Calculations on a neutral Si-on-Sn antisite in SnGe2Si7 (Imm2) (50-atom cell, from the pure elements) with DFT-LDA (remark: doubtful: it includes the strain energy of another functional's geometry) yield a defect formation enthalpy ΔH_f of -0.2 eV.